Simulation summary

Formula & Symmetry & Case & Method & Remark & Result \\
\hline
PSG with a cation fraction P/(P + Si) of 1/9 (model Si32P4O74) & - & one N2 molecule, lowest-energy solute site in one amorphous cell, centred 3.13 Å from the nearest atom of the solute-free host, minimum solute–host separation r(N–O) = 3.08 Å & r2SCAN+rVV10 & not checked against measurements; the glass is a bond-switching model & dissolution energy (referenced to the free gas, negative if favorable) -0.27 eV; zero-point energy (ZPE) contribution to the energy of solution 0.03 eV \\
the gas-phase reaction cyclo[C(CH(CH3)2)CH2CH2C(CH3)CHCH] → cyclo[C(C(CH3)2)CH2CHC(CH3)CHCH] + H2 & - & - & transition-state theory on ωB97M-V//PBE0-D3(BJ) with Lindemann falloff & this method missed its lab check on main-group rates & log10(k/s⁻¹) at 300 °C and 100 Pa N2 -28.3 \\
low-density a-InGaZnO4 (ρ = 5.24 g/cm³) & - & O atom (bonded to 2 Ga and 1 Zn; 2.96 Å from the defect) at an O vacancy (charge 0; the missing O was bonded to 2 In and 2 Zn; nearest metals In at 1.8 Å, In at 2.2 Å, Zn at 2.5 Å and Zn at 2.6 Å) & HSE06 on r2SCAN geometries & such values missed their lab check; a learned potential made the glass & C_Q(¹⁷O) 4.11 MHz \\
wurtzite Zn0.67Mg0.33O with S on 2.08% of the anion sites & - & stress-free, one quasi-random Zn32Mg16O47S cell, single domain & r2SCAN+rVV10 & - & e33^clamped-ion -0.48 C/m2; e33, ionic part 1.94 C/m2; elastic constant C33 without internal-strain relaxation 290 GPa \\
fluorinated rutile SnO2(110), with 9.3 F per nm² & - & reaction Sn(HCOO)* + 3 F* → Sn vacancy + SnF3(HCOO)(g) at a top Sn atom (originally bonded to 5 O and 1 F), 1.29 nm² cell & RPBE//r2SCAN+rVV10 & not checked against measurements; a state may be metastable; sensitive to the slab's thickness & energy cost of releasing the etch product from the surface into the gas phase 2.08 eV \\
unsupported (100) nanosheet comprising 6 cationic layers of orthorhombic Pca21-HfO2 & - & c-axis polarization, 2 H2O added to each side of the slab, in-plane cell area 25 Å² & r2SCAN+rVV10 & not checked against measurements & average metal–oxygen bond distance for surface O bonded to 2 cations 2.01 angstrom; average Bader charge of 2-fold coordinated surface O -1.27 e; average metal–oxygen bond distance for surface O bonded to 3 cations 2.12 angstrom; average Bader charge of 3-fold coordinated surface O -1.33 e; average metal–OH bond length of surface μ_2-OH 2.19 angstrom; average net charge from Bader analysis of surface OH attached to 2 metal centers -0.70 e \\
gaseous Sn(hmds) & - & name: (bis(trimethylsilyl)amido)tin & ωB97M-V//ωB97X-D3(BJ) & - & Sn 5p weight in the excess-electron MO of the relaxed anion 93 %; N 2p weight in the excess-electron MO of the relaxed anion 5 %; r_rms (added-electron orbital, anion at its optimized geometry) 2.2 angstrom \\
elementary step NO* + * → N* + O* on Mo(110) with 10.7 O/nm² pre-adsorbed & - & simulation cell of 1.12 nm² in the surface plane & rev-vdW-DF2 & not checked against measurements; the layer rearranges into a higher form than its reference, and a lower one may exist; the layer has a lower arrangement that the search missed & reaction energy at infinite separation of the adsorbed species -3.18 eV \\
reaction tmeda* → CH3N(CH3)CH2CHN(CH3)CH3* + H* on Ni-terminated δ-Ni2Si(100) (axes b < a < c) & - & tmeda: tetramethylethylenediamine & harmonic transition-state theory on optB88-vdW//rev-vdW-DF2 & the same calculation in rev-vdW-DF2 missed its lab check on barriers & log10(k1/s⁻¹), forward step, T = 200 °C 1.1; log10(k1/s⁻¹), forward step, T = 300 °C 3.3; log10(k1/s⁻¹), forward step, T = 400 °C 4.9; log10 of the site-normalized backward rate constant in s⁻¹ at unit coverages, 300 °C 5.9; log10 of the fraction of gas-phase collisions with the surface that lead to reaction at 300 °C 0.0 \\
gas-phase reaction Si(O)HBr⁻ → SiOBr + H⁻ & - & - & ωB97M-V//ωB97X-D3(BJ) & not checked against measurements & dissociation energy at 0 K 4.04 eV \\
bare NiSi(010), in the setting Pnma, whose b is the shortest axis & - & Xe atom (bonded to Ni of the surface) of reacted XeF2 (split into Xe (on Ni) and 2 × F (on Si)), coverage 0.89 per nm² & r2SCAN+rVV10 & the thin slab distorts; the surface is metastable, as it has a lower form; other products may be lower & adsorbate–substrate bond distance d(Xe–Ni) 2.91 angstrom; z − z(top heavy atom of the adsorbate-free surface) 2.9 angstrom \\
amorphous HfO2 between Ru(0001) electrodes & - & Hf atom (bonded to 6 O at 2.01 to 2.23 Å; 3.1 Å into the amorphous HfO2 from the electrode's outer plane) in a stack & LAK ΔSCF on r2SCAN geometries & atoms' shifts narrowly missed their lab check; one small model of the interface; the stack has a lower, rebuilt form; the shift's zero is unsure by a few tenths of an eV; the frozen core made Hf's shifts 21% too large in test molecules & Hf 4f peak shift toward higher binding energy from the average position in a-HfO2 at 3 to 5.5 Å from the metal surface -0.20 eV \\
aqueous reaction of water with the GeSn model cluster GeF3-SnH3 that breaks the Ge–Sn bond & - & 3 additional explicit water molecules, pure water, associative mechanism & ωB97M-V/C-PCM//B3LYP-D4 & this method missed its lab check & ΔG(separated reactants → reactant complex) at 25 °C 40.5 kJ mol⁻¹; free-energy difference at 25 °C (first intermediate, an adduct, minus separated reactants) 35.0 kJ mol⁻¹; free energy at 25 °C of the transition state TS2 for Ge–Sn cleavage with 2-fold H transfer relative to the reactants at infinite separation 167.8 kJ mol⁻¹; G(INT2) − G(separated reactants) at 25 °C (bond broken, new group on the center) 168.9 kJ mol⁻¹; Gibbs free energy of TS3 (H transfer) relative to the separated reactants at 25 °C 175.6 kJ mol⁻¹; ΔG(separated reactants → product complex) at 25 °C 44.8 kJ mol⁻¹ \\
gas-phase reaction MoO2Br2 + Si(OCH3)(OSiH3)3 → MoO2(OSi(OSiH3)3)Br + CH3Br & - & second reactant: a molecular model of a methoxy group; surface modeled: silica & transition-state theory with Eckart tunneling on r2SCAN-D4//ωB97X-D3(BJ) & not checked against measurements & decadic logarithm of the reaction rate constant in cm³ per molecule per second at 100 °C in the high-pressure limit -42.6; decadic logarithm of the reaction rate constant in cm³ per molecule per second at 200 °C in the high-pressure limit -37.2; decadic logarithm of the reaction rate constant in cm³ per molecule per second at 300 °C in the high-pressure limit -33.7; decadic logarithm of the reaction rate constant in cm³ per molecule per second at 400 °C in the high-pressure limit -31.1 \\
sinoite (disilicon dinitride oxide) & - & V_{Si} center, M_tot = 1 μ_B at q = +1, M_tot = 0 μ_B at q = 0 & DD-r2SCAN & such values missed their lab check & reorganization energy in charge state +1, from the optimized geometry of charge state 0 1.11 eV; SHR in charge state +1, from the geometry of charge state 0 20; effective vibrational quantum ħΩ at charge +1 along the generalized coordinate Q between charge states +1 and 0 48 meV; reorganization energy in charge state 0, from the optimized geometry of charge state +1 1.21 eV; SHR in charge state 0, from the geometry of charge state +1 20; effective vibrational quantum ħΩ at charge 0 along the generalized coordinate Q between charge states +1 and 0 52 meV \\
amorphous SiO2 with 4.1 OH/nm² & - & reaction [C4H9O3P]H* + MoCl5 → [C4H9O3P]MoCl4* + HCl at a full inhibitor layer of butylphosphonic acid (bound by BuPO3H2 + OH* → PC4H10O3* + H2O; 3.4 per nm²), lateral cell area: 1.45 nm² & r2SCAN+rVV10 & an unconfirmed saddle; one patch of a glass that a learned potential made; the slab has a lower form & interatomic distance between the reacting hydrogen and chlorine atoms at the transition state 1.49 angstrom; interatomic distance between the reacting molybdenum and oxygen atoms at the transition state 2.10 angstrom; interatomic distance between the reacting oxygen and hydrogen atoms at the transition state 1.31 angstrom; interatomic distance between the reacting molybdenum and chlorine atoms at the transition state 2.57 angstrom \\
As + In system (two neutral atoms in free space) & - & lowest-energy state found, classical scattering from the repulsive branch, as a function of c.m. collision energy & scalar-relativistic r2SCAN & not checked against measurements & transport cross section at 100 eV 4.53 Å²; transport cross section at 300 eV 2.94 Å²; transport cross section at 1000 eV 1.65 Å²; transport cross section at 3000 eV 0.863 Å² \\
Cl-terminated Si(111) & - & reaction SiCl2(g) + Cl* → SiCl3* (insertion in a surface bond) at a surface Si atom, 1.15 nm² slab cell & r2SCAN+rVV10 & not checked against measurements & ΔE_ads before reaction (negative if bound) -0.28 eV; reaction energy from separated reactants to product -0.92 eV \\
Li + Al system (two neutral atoms in free space) & - & lowest-energy state found, classical scattering from the repulsive branch, as a function of c.m. collision energy & scalar-relativistic LDA & not checked against measurements & transport cross section at 100 eV 1.32 Å²; transport cross section at 300 eV 0.621 Å²; transport cross section at 1000 eV 0.201 Å²; transport cross section at 3000 eV 0.0607 Å² \\
cyclo[C(CHCH3)CHCHCHCH] adsorbed on Al-terminated RuAl(100) & - & - & rev-vdW-DF2 & this method missed its lab check on binding energies & free energy of adsorption with harmonic vibrational contributions at 200 °C and 10 Pa -1.23 eV; free energy of adsorption with harmonic vibrational contributions at 300 °C and 10 Pa -0.94 eV; free energy of adsorption with harmonic vibrational contributions at 400 °C and 10 Pa -0.65 eV \\
CHNH(ads) → CH(ads) + NH(ads) on mixed-terminated (Si/Ti) Ti5Si3(0001) & - & - & rev-vdW-DF2 & not checked against measurements; the program warned about an electronic state & reaction energy at infinite separation of the adsorbed species -1.12 eV \\
alpha-alumina & R-3c, No. 167 & C_{Al} center, charge +1, atom: O with 1 C at 1.30 Å and 1 Al at 2.01 Å, 1.3 Å from the defect & PBEsol ΔSCF on r2SCAN geometries & such values missed their lab check & O 1s core-level shift (CLS) referenced to the ideal bulk crystal 2.70 eV \\
m-Hf0.5Zr0.5O2 (011) slab in vacuum (P21/c, 7 cation layers) & - & plane-by-plane Hf/Zr ordering, uncovered surfaces & r2SCAN+rVV10 & not checked against measurements & surface energy per unit area (mean of both faces) 2.03 J/m2; E_rel (reference: bulk monoclinic P21/c) 681.7 meV per cation; absolute electrostatic potential energy difference between the vacuum regions on either side of the slab 0.40 eV \\
polar o-ZrO2 co-doped with cation-site Y (6.25%) and anion-site F (3.12%) & - & zero stress, one Zr30Y2O62F2 special quasirandom structure (SQS) & DFT (LDA) & not checked against measurements & average ion-clamped dielectric constant ε∞ 5.35 \\
IrOF3 + F channel of gas-phase IrOF4 dissociation & - & - & CCSD(T)//ωB97X-D3(BJ) & not checked against measurements; some of this molecule's thresholds have a large triples correction & 0 K bond dissociation energy 2.42 eV \\
a-GaZnO (Ga:Zn = 1:5) & - & Zn atom (neighbours O at 1.90, 1.93 and 2.00 Å; nearest metal Zn at 2.62 Å; 1.88 Å from the defect) at an O vacancy holding one H (charge 0; as H on metal; the missing O was bonded to 4 Zn; nearest metals Zn at 1.9 Å, Zn at 1.9 Å, Zn at 1.9 Å, Zn at 2.7 Å and Zn at 2.9 Å) & HSE06 on r2SCAN geometries & not checked against measurements; a learned potential made the glass; it may ionize in a larger cell; the isotropic part lacks core polarization; this form is never the stable one in HSE06 & ⁶⁷Zn isotropic hf coupling 237 MHz; smallest-magnitude principal value of the ⁶⁷Zn hyperfine tensor 224 MHz; intermediate-magnitude principal value of the ⁶⁷Zn hyperfine tensor 228 MHz; principal ⁶⁷Zn hyperfine coupling constant of largest magnitude 259 MHz \\
perovskite modification of SrTiO3 & - & (110) film at -2% biaxial strain, space group Imm2, pseudocubic axes a ≤ b & r2SCAN+rVV10 & not checked against measurements & unit cell parameter a 3.885 angstrom; lattice parameter b 3.885 angstrom; unit cell parameter c 3.819 angstrom; unit-cell volume per formula unit (V/Z) 57.62 Å³; average cation–anion–cation bond angle between linked octahedra 170.3 deg; maximum deviation of the cell angles from 90° 1.9 deg \\
an extra Pb atom in amorphous Al2O3 & - & charge +2, Fermi level at mid-gap, mean over cells' lowest sites & HSE06 on r2SCAN geometries & not checked against measurements; a learned potential made the glass; the glass settled further in some cells & solution energy referenced to the isolated Pb atom -1.22 eV \\
thiophene adsorbed on bare β-Mo2N(001) & - & 0.69 intact molecules per nm² & r2SCAN+rVV10 & the surface is metastable, as it has a lower form & shortest adsorbate–surface S–Mo distance 2.52 angstrom; shortest adsorbate–surface C–Mo distance 2.24 angstrom; maximum adsorption-induced S–C bond length change 0.141 angstrom; maximum adsorption-induced C–C bond length change 0.114 angstrom; maximum adsorption-induced C–H bond length change 0.013 angstrom \\
gaseous SiH2(OMe2) & - & name: (dimethyl ether)dihydridosilicon & ωB97M-V without VV10//ωB97X-D3(BJ) & not checked against measurements & static electronic polarizability (αxx + αyy + αzz)/3 10.5 Å³ \\
gas-phase reaction HfF4(AsH3) → HfF4 + AsH3 & - & - & a collision-limit estimate on ωB97M-V//PBE0-D3(BJ) & not checked against measurements; at the collision or kT/h limit & log10 of the upper-bound first-order rate constant (s⁻¹) in the high-pressure limit at 200 °C 13.0 \\
tetragonal PbTiO3 & P4mm & H on O's site, on the 1b site with 1 Ti neighbours at a mean 1.76 Å & r2SCAN with HSE06 band edges + a polaron self-interaction correction & this method missed its lab check on levels & no-phonon line energy for hole trapping by the defect in charge state 0 2.60 eV; relaxation energy for hole capture in charge state 0 0.75 eV; average phonon energy for hole capture in charge state 0 89 meV; HR factor S, lower limit (h⁺ capture, charge state 0) 8.4; classical NMP hole-capture barrier (initial charge state 0) 1.13 eV; emission linewidth at 300 K for hole capture by the 0 charge state 0.63 eV \\